Crystal; Symmetry; Functional; Fermi-level density of states [per eV per atom]
tetragonal LaFeP2; P4/nmm; r2SCAN; 0.45
monoclinic SrSb3Te6; P2_1/m; r2SCAN+rVV10; 0.36
tetragonal MnRhAu2; P4/mmm; r2SCAN; 0.54
orthorhombic LaAgSi; Immm; r2SCAN; 0.20